With PBEsol on r2SCAN geometries, we obtain for Ru-site Sb in amorphous Ru₈₀P₂₀ (mean over sites) (remark: not checked against measurements; a learned potential made the glass) an E_sub (vs. bulk Sb and bulk Ru) of 0.17 eV.
Calculations on BAs (F-43m) with 3.12% of the B atoms replaced by Be (1.1×10²¹ cm⁻³) (periodic array of neutral dopants, at the undoped r2SCAN lattice, no spin-orbit coupling) with LAK on r2SCAN geometries (remark: not checked against measurements) yield an energy difference between the valence band edge and the Fermi level (E_v − E_F) of 0.371 eV and a conduction band edge energy measured from the Fermi level of 2.025 eV.
Calculations on CH₃OH* → CH₃O* + H* on Cp-precovered Ir(211) (1.6 Cp/nm²) (1.82 nm² cell) with harmonic transition-state theory on rev-vdW-DF2 (remark: this method missed its lab check on clean surfaces' barriers; any barrier to entering the layer is left out) yield a log₁₀ of the reaction probability per gas-surface collision at 300 °C, without blocking by the layer of -0.3.
Calculations on the [011] step on the (100) surface of Co (Fm-3m) (unreconstructed, one layer high, from the vicinal (11 -1 1) surface with terraces 13.5 Å wide) with LDA on rescaled PBEsol geometries (remark: such dipoles came out smaller than the few measured ones) yield a step dipole per period along the edge (positive values lower the work function) of 0.072 D.
Calculations on Lu-doped polar orthorhombic HfO₂ (Pca2₁) with Lu on 6.25% of cation sites and charge-compensating vacancies on 1.56% of O sites ((111) film at 0% biaxial strain, one quasi-random Hf30Lu2O63 cell, single domain, axis 1 the long one and 3 along the polarization as counted from fluorite) with r2SCAN+rVV10 (remark: not checked against measurements) yield a C44 of 92 GPa, a C55 of 89 GPa and a C66 of 127 GPa.
With DFT (r2SCAN), we obtain for V migration by the vacancy mechanism in NbB2 (P6/mmm) (on Nb's site, paired with a vacancy of Nb) (remark: not checked against measurements; the ideal crystal is unstable in this method; activation energies built on it missed their lab check) a barrier to migration parallel to the (001) plane of 5.57 eV, an upper-bound activation energy for migration in three dimensions of 8.28 eV and a highest transition-state energy among the impurity hops, referenced to the ground-state impurity–vacancy complex of 4.03 eV.
With ωB97X-D3(BJ), we obtain for gaseous TeCl(NHtBu)⁺ (doublet, cation of: (tert-butylamido)chlorotellurium) (remark: the ion is at best metastable) a distance between Te and Cl of 2.262 Å, a distance between Te and N of 1.929 Å and a Cl-Te-N bond angle of 95 degrees.
Calculations on a Zn atom (bonded to 4 O; to 5 O without the defect; 2.40 Å from the defect) at an O vacancy (charge 0; the missing O was bonded to 5 Zn; nearest metals Zn at 1.9 Å, Zn at 2.0 Å, Zn at 2.1 Å, Zn at 2.4 Å and Zn at 2.6 Å) in a-GaZnO (Ga:Zn = 1:5) with HSE06 on r2SCAN geometries (remark: such values missed their lab check; a learned potential made the glass) yield a zinc-67 quadrupolar coupling C_Q of -18.0 MHz.
Calculations on Al(N(CH₃)₂)2Cl* ⟶ Al(N(CH₃)₂)2* + Cl* over Al/Cu-terminated η2-CuAl(001) (cell axes b < c < a) with harmonic transition-state theory on RPBE//rev-vdW-DF2 yield a log₁₀ of the forward rate constant k_f (s⁻¹) at 200 °C of 3.7, a log₁₀ of the forward rate constant k_f (s⁻¹) at 300 °C of 5.4, a log₁₀ of the forward rate constant k_f (s⁻¹) at 400 °C of 6.6, a common logarithm of the rate constant of the back reaction in s⁻¹ per site, at 300 °C and unit coverages of 5.6 and a log10 of the probability of reaction per surface impingement from the gas at 300 °C of -1.4.
Calculations on Cl₂ on GaN(0001) terminated by a 3:1 mix of OH and H₂O on the top Ga atoms (coverage 0.95 per nm², intact) with r2SCAN+rVV10 (remark: the slab has an unscreened polarization field; the surface is metastable, as it has a lower form) yield a surface distortion energy of 0.19 eV, a distortion energy of the adsorbate, E_dist,ads of 0.06 eV, an adsorbate-slab interaction energy, excluding deformation energies of -0.68 eV, an E_ads,nl (nonlocal dispersion part of the adsorption energy) of -0.17 eV, a ZPE change on adsorption of 0.02 eV and an ω_max of the adsorbate (harmonic) of 427 cm⁻¹.
Calculations on the F-43m AlSb host with silicon incorporated at 3.12% of the antimony lattice positions (5.4×10²⁰ cm⁻³) (periodic array of neutral dopants, at the undoped r2SCAN+rVV10 lattice, no spin-orbit coupling) with DFT (r2SCAN) (remark: not checked against measurements) yield a rigid-band E_V − E_F of the undoped host at the same hole density of 0.174 eV and a N(E_F) of the undoped host with rigid bands at the same hole concentration of 4.7e+21 per eV per cm³.
With r2SCAN molecular dynamics, we obtain for the recoil ejection of Br from the surface of Br/Al(110) at a coverage of 17.8 atoms/nm² (kick along the outward normal to the Br atom, which has 1 Br-Al bond to the surface and is outermost, 0.90 nm² cell at 0 K, one trajectory after a recoil of 5.424 eV, the departing fragment being the kicked atoms with any ligands that hung on them, less any that have broken away) a departing fragment's kinetic energy normal to the surface at 15.4 fs of 4.80 eV, a departing fragment's kinetic energy normal to the surface at 32.02 fs of 3.72 eV, a departing fragment's kinetic energy normal to the surface at 47.72 fs of 2.78 eV, a departing fragment's kinetic energy normal to the surface at 69.84 fs of 1.72 eV, a departing fragment's kinetic energy normal to the surface at 99.27 fs of 0.72 eV and a departing fragment's kinetic energy normal to the surface at 141.59 fs of 1.47 eV.
Calculations on an O atom (bonded to 1 In, 1 Ga and 2 Zn; 3.37 Å from the defect) at an O vacancy (charge +2; the missing O was bonded to 2 Ga and 1 Zn; nearest metals Ga at 2.0 Å, Zn at 2.5 Å, Zn at 3.1 Å, Ga at 3.2 Å and Zn at 3.4 Å) in amorphous In-Ga-Zn oxide (In:Ga:Zn = 1:3:6) with DFT (r2SCAN) (remark: such values missed their lab check; a learned potential made the glass; includes a lasting rearrangement of the glass) yield a ¹⁷O QCC (C_Q) of -3.60 MHz and an electric-field-gradient (EFG) asymmetry η of 0.34.
Calculations on HCHO* → HCO* + H* on Ru(0001) at a TMM precoverage of 2.9 nm⁻² (1.02 nm² cell, tmm: trimethylenemethane) with harmonic transition-state theory on r2SCAN+rVV10//rev-vdW-DF2 (remark: the same calculation in rev-vdW-DF2 missed its lab check on clean surfaces' barriers; an adsorbed state may be short-lived) yield a common logarithm of the rate constant of the back reaction in s⁻¹ per site, at 300 °C and unit coverages of 8.9.
With r2SCAN+rVV10, we obtain for a surface O atom (bonded to Hf, and to Hf of the adsorbate; accepting an H bond from O; level with the adsorbate-free surface's top heavy atom) beside the adsorbed product of the step O-Hf(NEtMe)3* + O → O-Hf(NEtMe)2(NMeCHMe)* + OH (earlier: Hf(NEtMe)4 binds at O-H and loses NEtMe as HNEtMe) on HfO₂(-111) (monoclinic, hydroxylated, 2.3 terminal OH nm⁻² + 2.3 bridging OH nm⁻²) (coverage 0.76 per nm²) (remark: the product may have lower forms) a bond distance R(O–Hf) of 2.06 Å, an O(surface)-Hf(adsorbate) bond distance of 1.91 Å and a H···acceptor distance of the hydrogen bond accepted from O of 1.97 Å.
With r2SCAN molecular dynamics, we obtain for the recoil ejection of Ga(OH2) from the surface of initially clean a-InGaZnO₄ carrying 12.0 HCl per square nanometre (kick along the outward normal to the group Ga(OH2) as a whole, which has 4 Ga-O bonds to the surface and whose Ga lies 6.90 Å below the highest atom, 1.16 nm² cell at 0 K, one trajectory after a recoil of 20.41 eV, the departing fragment being the kicked atoms with any ligands that hung on them, less any that have broken away) (remark: may be off, as the trajectory didn't conserve energy well; a learned potential made the glass) a peak retarding force on the leaving fragment of 9.35 eV/Å and a Δz at F_max for the departing fragment of 1.04 Å.
With LAK ΔSCF on r2SCAN geometries, we obtain for a Zn atom (neighbours O at 1.89, 1.96 and 2.05 Å; H at 1.61 Å; nearest metal In at 2.93 Å; 1.61 Å from the defect) at interstitial H (charge -1; as H on metal; nearest metals Zn at 1.6 Å, In at 1.9 Å, In at 3.0 Å, In at 3.4 Å and In at 3.5 Å) in amorphous In-Ga-Zn oxide (In:Ga:Zn = 3:1:1) (remark: not checked against measurements; a learned potential made the glass; usually not the lowest form at this charge; without the cell's charged background, about 0.2 eV higher per unit of positive charge) a Zn 2p core-level binding energy shift relative to the Zn average in the defect-free film of 0.00 eV.
Calculations on C-site B near the boundary between SiO₂ and polar-face 4H-SiC (3.8 Å into the 4H-SiC from interface 1, the Si face, (0001), of 4H-SiC against SiO2) with hybrid DFT (HSE06) (remark: one site in one model; shallow levels aren't counted) yield a stable charge state q at E_F = E_V (4H-SiC) of 1 e and a stable charge state for E_F at the 4H-SiC conduction band minimum of -1 e.
With optB86b-vdW on r2SCAN geometries, we obtain for vacancy-mediated Be diffusion in IrO₂ (P4₂/mnm) (on Ir's site, paired with a vacancy of Ir, rich limits set by the pure elements or spontaneous vacancies, ignoring other compounds) (remark: the same calculation in r2SCAN missed its lab check; a structure wasn't relaxed in its final electronic state; a lower path may be missing; diffusion in real samples may be far faster) a Q with thermal equilibrium vacancies (Ir-rich limit) of 6.66 eV and a Q with thermal equilibrium vacancies (O-rich limit) of 3.82 eV.
Calculations on a C atom (in C2H6In; bonded to 3 H and In; C-In 2.15 Å) of the adsorbed product of the step O-H* + InMe3 → O-InMe2* + CH4 on am-Al₂O₃ with a surface OH concentration of 7.2 per nm² (coverage 0.90 per nm²) with HSE06 ΔSCF on r2SCAN+rVV10 geometries (remark: not checked against measurements; one small patch, and a learned potential made the glass; the surface is metastable, as it has a lower form; the product may have lower forms) yield a ΔE_B(C 1s) relative to gas-phase TMIn (C bound to 3 H and In) of 0.18 eV.
With DFT (r2SCAN), we obtain for an In atom (bonded to 6 O; to 5 O without the defect; 2.66 Å from the defect) at interstitial H (charge +1; as a hydroxyl; nearest metals In at 2.5 Å, In at 2.5 Å, In at 2.7 Å, Ga at 2.7 Å and Ga at 2.7 Å) in a-InGaO (In:Ga = 1:2) (remark: such values missed their lab check, which had only other elements; a learned potential made the glass) a ¹¹⁵In nuclear quadrupole coupling constant (C_Q) of 302 MHz and an electric-field-gradient (EFG) asymmetry η of 0.56.
With hybrid DFT (HSE06), we obtain for Si on Hf's site next to interstitial O in HfZrO4 (Pc) (polar orthorhombic phase, Hf and Zr in alternate (001) planes, charge -1, spin 1/2, about C1 symmetry, nucleus: Zr with 8 O at 2.13 to 2.45 Å, 2.29 Å from the atom with the most spin) (remark: this charge is never the stable one) a quadrupole interaction constant eQV_zz/h for zirconium-91 of -34.3 MHz, an EFG asymmetry (V_xx − V_yy)/V_zz of 0.57, a local spin population from Voronoi analysis of -0.012 electrons, a s-projected spin magnetization within the atom's PAW sphere of -0.003 electrons, a spin-up minus spin-down p occupation in the atom's PAW sphere of -0.001 electrons and an atomic d spin population ρ_d (PAW sphere) of -0.008 electrons.
With r2SCAN+rVV10, we obtain for single In atom on suspended 1H-MoS₂ monolayer with a nearest opposite-face pair of S vacancies at 4% biaxial tension (at the transition state for passing through) (remark: the saddle is unconfirmed) a distance from the sheet's mid-plane of 1.31 Å, a Q_B(In) of 0.27 e, an In magnetic moment (Hirshfeld) of 0.19 μB, a net spin magnetization of 3 μB, a shortest In-Mo distance of 2.71 Å and an energy penalty for distorting the sheet of 2.49 eV.
Calculations on an N atom (bonded to 1 Si at 1.68 Å and 3 Ga at 1.98 to 2.04 Å; bonded to the added Si; 1.5 Å into the GaN from the interface at the Ga face (0001) of GaN) at a Ga dangling bond (backed by three N) with Si in place of the Ga (charge +2; 1.3 Å into the GaN from the interface at the Ga face (0001) of GaN) in a stack of SiO₂ on polar GaN surfaces with hybrid DFT (HSE06) (remark: one small model of the interface) yield an IAO partial charge on N in the ground state of -0.94 e.